DFT results

AlAsBN (space group Pmm2, orthorhombic) by GGA-PBEsol => cell volume per atom 12.2 Å³/atom
CdIn<sub>2</sub>Mg<sub>2</sub>O<sub>8</sub>Si (space group Cm, monoclinic), (001)-plane biaxial strain: +1.6%, cell clamped out of plane by r²SCAN => mean distance to the closest neighbouring atom 1.944 Å, minimum first-shell coordination distance d<sub>min</sub> of Si 1.656 Å, longest Si–neighbour distance in the first coordination sphere 1.811 Å